crystal  case  method  remark  bond dissociation energy at 0 K [eV]
the gas-phase dissociation nPrNH2 → CH3CH2CHNH2 + H  parent molecule: propylamine  r²SCAN-D4//ωB97X-D3(BJ)  not checked against measurements  3.64
reaction BF₃(NH₃)(g) → BF₂(NH₃)(g) + F(g)  -  CCSD(T)//ωB97X-D3(BJ)  not checked against measurements  7.41
gas-phase dissociation HtBu-amd → CH3C(NH)NC(CH3)3 + tBu  parent molecule: N,N'-di-tert-butylacetamidine  ωB97M-V//ωB97X-D3(BJ)  not checked against measurements  3.29
gas-phase dissociation MeC≡CMe → CH3CC + CH3  parent molecule: 2-butyne  CCSD(T)//ωB97X-D3(BJ)  not checked against measurements  5.35
the gas-phase dissociation CHF2CHF → CHF=CHF + F  parent molecule: 1,2,2-trifluoroethyl radical  ωB97M-V//ωB97X-D3(BJ)  not checked against measurements  2.41
the gas-phase dissociation RhCp(CO)(SMe2) → RhCp(CO) + Me2S  -  B2GP-PLYP-D3(BJ)//ωB97X-D3(BJ)  not checked against measurements; a ground state's spin is unsure  1.98
the gas-phase dissociation CF3CH2CF3 → CF3CHCF3 + H  parent molecule: 1,1,1,3,3,3-hexafluoropropane  B2GP-PLYP-D3(BJ)//ωB97X-D3(BJ)  not checked against measurements  4.40
reaction GeF₂Br(g) → GeFBr(g) + F(g)  -  r²SCAN-D4//ωB97X-D3(BJ)  not checked against measurements  3.29
gas-phase dissociation InMe(OtBu) → InMe + OtBu  -  ωB97M-V//ωB97X-D3(BJ)  not checked against measurements  1.93
the gas-phase dissociation CuHF → CuH + F  -  CCSD(T)//ωB97X-D3(BJ)  not checked against measurements  3.32
gas-phase dissociation SnH2(py) → SnH(py) + H  py: pyridine  ωB97M-V//ωB97X-D3(BJ)  not checked against measurements  2.74
reaction ZrH₂Cl₂(g) → ZrH₂Cl(g) + Cl(g)  -  r²SCAN-D4//ωB97X-D3(BJ)  not checked against measurements; a structure keeps a stray imaginary mode  5.25
the gas-phase dissociation Zn(OH)(dmap) → Zn(OH) + dmap  dmap: 1-dimethylamino-2-propoxo  PBE0-D3(BJ)//ωB97X-D3(BJ)  not checked against measurements  3.98
reaction HfH₃Cl(g) → HfH₃(g) + Cl(g)  -  PBE0-D3(BJ)//ωB97X-D3(BJ)  not checked against measurements  5.54
gas-phase dissociation MoCl(NCMe) → Mo(NCMe) + Cl  NCMe: acetonitrile  PBE0-D3(BJ)//ωB97X-D3(BJ)  not checked against measurements; a ground state's spin is unsure  4.50
reaction HfF₄(OH₂)(g) → HfF₃(OH₂)(g) + F(g)  -  B2GP-PLYP-D3(BJ)//ωB97X-D3(BJ)  not checked against measurements  6.97